When an adlayer of atomic H on Al/Sc-terminated Al3Sc(111) (1.16 nm² cell) is calculated with rev-vdW-DF2 (remark: not checked against measurements), the average formation energy per adsorbed species at 23.2 per square nanometre, relative to H₂ in the gas phase is 0.02 eV.